Calculated properties

Crystal & Symmetry & Case & Method & Result \\
\hline
monoclinic CaLu$_{5}$Sc$_{5}$SiO$_{18}$ & Pc & - & r2SCAN0 & theoretical E$_{gap}$ 5.88 eV \\
Sc3Pb2N2 & P-3m1 & - & DFT-r2SCAN & bulk elastic modulus 91 GPa \\
orthorhombic GeSi$_{2}$C$_{3}$ & Cmc2$_{1}$ & - & DFT-HSE06 & theoretical E$_{gap}$ 3.23 eV \\
rhombohedral magnesium scandium telluride MgSc$_{2}$Te$_{4}$ & R$\bar{3}$m & - & r2SCAN+rVV10 & density ρ 5.12 g cm⁻³; energy relative to the most stable decomposition products 55 meV per atom; cohesive energy (E$_{coh}$) 4.16 eV atom⁻¹ \\
rhombohedral silver bismuth chloride Ag$_{3}$BiCl$_{6}$ & R$\bar{3}$ & (01$\bar{1}$2) facet & DFT-r2SCAN & surface energy 0.17 J/m2 \\
trigonal ZnIn$_{2}$As$_{2}$Te & P3m1 & (11$\bar{2}$2) facet & r2SCAN+rVV10 & surface energy 0.76 J/m2 \\
tetragonal TlAg$_{8}$Mg$_{16}$Ga$_{7}$S$_{32}$ & P$\bar{4}$2m & - & r2SCANh & magnetization M 0.00 Bohr magnetons per atom \\
monoclinic scandium titanium nitride Sc$_{3}$Ti$_{3}$N$_{5}$ & Cm & - & DFT-r2SCAN & bulk elastic modulus 204 GPa \\